Crystal  Space group  Case  Method  Remark  Substitutional energy [eV]
BaSrSn2Se4  P2/m  I substituting for Se (next to 1 Ba, 3 Sn and 2 Sr), 1 in 16  r2SCAN-L  doubtful: it includes the strain energy of another functional's geometry  0.9